Task: estimate the GGA-PBEsol result for In4GeS3 [I4/mmm] (+1% uniaxial strain along [100]).
Answer: DOS within ~0.2 eV of EF 0.255 states/eV per atom, E(ε) − E(0) 0.550 meV/atom and uniaxial stress σ (positive in tension) 0.861 GPa

Task: estimate the GGA-PBEsol result for Hf4CoPd [P4/mmm].
Answer: DOS within ~0.2 eV of EF 0.843 states/eV per atom, spin polarization near the Fermi level -9.62 % and largest local magnetic moment (spin contribution) 0.560 Bohr magnetons